[DFT (r2SCAN)] TbMgNi (Cmcm): nearest-neighbour Ni–Ni distance = 2.47 Å, Tb–Ni nearest-neighbor distance = 2.79 Å, Mg–Ni nearest-neighbor distance = 2.85 Å
[r²SCAN+rVV10] GeAs4Te7 (No. 164): As–Te nearest-neighbor distance = 2.83 Å, Ge–Te nearest-neighbor distance = 2.93 Å